Computed values

At the DFT (r2SCAN) level, Np-237 Mossbauer data on KNpO₂(NO₃)₃ (#15) shows a Np Mössbauer shift δ (w.r.t. NpAl₂) of -42 mm/s. At the DFT (r2SCAN) level, Np-237 Mossbauer data on Ba₂ZnNpO₆ (#225) shows a Np Mössbauer shift δ (w.r.t. NpAl₂) of -61 mm/s. According to DFT (r2SCAN), the 237Np Mössbauer spectrum of Ce2NpZrN6 (P21/c) has a Np Mössbauer shift δ (w.r.t. NpAl₂) of -57 mm/s. According to DFT (r2SCAN), Np-237 Mossbauer data on Sr₂CaNpO₆ (#14) has a Np Mössbauer shift δ (w.r.t. NpAl₂) of -63 mm/s. According to r²SCAN+rVV10, Np-237 Mossbauer data on Cs₃Ba₂NpSe₆ (#12) has a Np Mössbauer shift δ (w.r.t. NpAl₂) of -12 mm/s. According to DFT (r2SCAN), the 237Np Mössbauer spectrum of Rb3NpF8 (I4/mmm) has a Np Mössbauer shift δ (w.r.t. NpAl₂) of -35 mm/s. At the DFT (r2SCAN) level, the 237Np Mössbauer spectrum of LiNpNSe (R-3m) shows a Np Mössbauer shift δ (w.r.t. NpAl₂) of -6 mm/s. According to r²SCAN+rVV10, Np-237 Mossbauer data on K₂MgNp₂Se₆ (#12) has a Np Mössbauer shift δ (w.r.t. NpAl₂) of -2 mm/s. At the DFT (r2SCAN) level, Np-237 Mossbauer data on Li₂ScNpS₄ (#10) shows a Np Mössbauer shift δ (w.r.t. NpAl₂) of 16 mm/s. According to r²SCAN+rVV10, Np-237 Mossbauer data on Rb₂YNpTe₄ (#10) has a Np Mössbauer shift δ (w.r.t. NpAl₂) of 25 mm/s. According to DFT (r2SCAN), Np-237 Mossbauer data on Na₄MgNp₃N₈ (#166) has a Np Mössbauer shift δ (w.r.t. NpAl₂) of -47 mm/s. At the DFT (r2SCAN) level, Np-237 Mossbauer data on HgIn₂NpI₆ (#146) shows a Np Mössbauer shift δ (w.r.t. NpAl₂) of 4 mm/s.